DFT results

Compound	Space group	Functional	Result	observed
VMo₃P₄	Pmm2	PBE	lattice parameter along the a axis 3.216 Å; b 6.376 Å; unit cell dimension c 5.576 Å; density 6.719 g cm⁻³; average nearest-neighbor distance ⟨d_NN⟩ 2.432 Å; shortest P nearest-neighbour distance 2.420 Å	-
germanium dioxide (GeO₂)	R32	PBE	lattice parameter along the a axis 8.508 Å; unit cell dimension c 8.379 Å; density 2.977 g cm⁻³; average nearest-neighbor distance ⟨d_NN⟩ 1.761 Å	GeO2 (tetragonal, P42/mnm): density = 6.239 g/cm³ (298 K)